DFT results

Task: estimate the r2SCAN meta-GGA result for TlSeO3 [P21/c].
Answer: effective mass of holes along c* 1.1 mₑ, effective mass of holes in the a direction 1.7 mₑ and m*h,b 4.4 mₑ

Task: estimate the r2SCAN meta-GGA result for CuRhTeO6 [P-31c].
Answer: theoretical band gap with SOC 0.00 eV

Q: What does HSE06 hybrid DFT give for orthorhombic Bi3CuS6Sr [Pmc2_1]?
A: The theoretical smallest valence-to-conduction band separation at the same k-point is 1.50 eV, the theoretical band gap with SOC is 0.96 eV and the theoretical smallest direct gap including spin–orbit coupling (SOC) is 0.97 eV.

Q: What does r2SCAN meta-GGA give for orthorhombic Ag10CaY [Pmmm]?
A: The 400–700 nm absorption cross section per volume of a sphere in water in the small-particle limit is 44 μm²/μm³ and the 700–1350 nm absorption cross section per volume of a sphere in water in the small-particle limit is 2.7 μm²/μm³.